Computed values

[DFT-PBE] TaWMo2P4 (space group Cm): energy of formation = -0.7 eV per atom
[PET-OMat-S (machine-learned potential)] CoCu2Sn (space group Fm-3m): energy of formation = 0.2 eV per atom
[DFT-PBEsol] CsRbSnBrI5 (space group Imm2): energy of formation = -1.1 eV per atom
[DFT-PBEsol] Ba2BiNbO6 (space group P4/mmm): energy of formation = -2.4 eV per atom